| crystal | symmetry | functional | static dielectric constant |
|---|---|---|---|
| MgCdZn2Te4 | Cm | r²SCAN | 9.8 |